{"formula": "ordered NbS1.5Se0.5", "case": "freestanding sheet", "xc": "DFT (PBE)", "remark": "doubtful", "WF [eV]": 5.97}
{"formula": "VSn2Se6", "case": "freestanding sheet, +1.5% biaxial strain in its plane", "xc": "DFT (PBE)", "WF [eV]": 5.69}
{"formula": "VS2", "case": "freestanding sheet, +1.6% biaxial strain in its plane", "xc": "DFT (PBEsol)", "remark": "doubtful: a missing or small moment may come from starting with too little spin, or none", "WF [eV]": 5.53}
{"formula": "WVS4", "case": "sheet", "xc": "DFT (PBE)", "WF [eV]": 5.83}